Calculated properties

We ran DFT-HSE06 on delafossite AgInO2 (R-3m) and found that its computed band gap is 1.6 eV. In experiments on it, the band gap is 2.0 eV.
When Sr₂Zn₅Si₃ (P4mm) is calculated with DFT-r2SCAN, the interband ε2 (3 eV) is 20 and the interband ε2 (5 eV) is 7.0.
When CaIn₂I₂Br₂ (C2/m) is calculated with r2SCAN+rVV10, the electron mass (along b) is 0.37 m_e, the electron mass (at 11° from c) is 0.51 m_e and the electron mass (at 11° from the normal to the bc plane) is 1.2 m_e.
When CsMnP₂S₇ (C2) is calculated with r2SCAN+rVV10, the nearest neighbours (P–S) is 2.00 Å, the nearest neighbours (Mn–S) is 2.37 Å and the nearest neighbours (Cs–S) is 3.48 Å.
When Ni2CuAl (P4/mmm) is calculated with DFT-r2SCAN, the plasma frequency is 4.02 eV, the rms Fermi velocity is 5.57 ×10⁵ m/s, the resistivity times mean free path is 17.9 ×10⁻¹⁶ Ω m², the lowest plasma frequency is 3.49 eV, the highest plasma frequency is 4.92 eV and the resistivity times mean free path along best axis is 12.6 ×10⁻¹⁶ Ω m².
We ran r2SCAN+rVV10 on BaHgPaBr₆ (P3̄1c) and found that its electron mass (in the ab plane) is 26 m_e.
We ran DFT-r2SCAN on Li₃IO₄ (Pmn2₁) and found that its electron mass (along c) is 0.81 m_e, its electron mass (along a) is 1.8 m_e and its electron mass (along b) is 5.9 m_e.
When DyBi₂O₄Br (P4/mmm) is calculated with GW (G0W0@r2SCAN) (remark: 4f levels left out), the computed least direct gap is 3.14 eV, the quasiparticle weight at valence top is 0.78, the quasiparticle weight at conduction bottom is 0.83, the computed band gap with spin-orbit coupling is 2.56 eV and the computed least direct gap with spin-orbit coupling is 2.98 eV.
When CsTmS₂ (P6₃/mmc) is calculated with r2SCAN+rVV10 shifted to the HSE06 gap (remark: 4f levels left out), the onset of direct absorption at 1 per μm is 3.85 eV, the computed onset above band gap is 0.78 eV, the onset of direct absorption at 10 per μm is 3.99 eV, the direct absorption at 589 nm is 0.00 per μm and the efficiency of an ideal solar cell 0.5 μm thick by direct absorption is 0.1 %.
When CaNi4P3 (P4/mmm) is calculated with DFT-r2SCAN, the electrons per atom (filled shells, Ni 3d) is 8.9, the band centre from the Fermi level (filled shells, Ni 3d) is -2.37 eV, the electrons per atom (filled shells, P 3p) is 4.0 and the band centre from the Fermi level (filled shells, P 3p) is -5.08 eV.
When Zr₂VTe₆ (C2/m) is calculated with r2SCAN+rVV10, the volume is 29 Å³/atom.
When CdI2-type SiS₂ is calculated with r2SCAN+rVV10, the gap slope with pressure is -9.9 meV/GPa, the computed gap slope with log volume is 0.28 eV, the computed least direct gap slope with log volume is -0.04 eV and the hydrostatic bulk modulus is 28.0 GPa.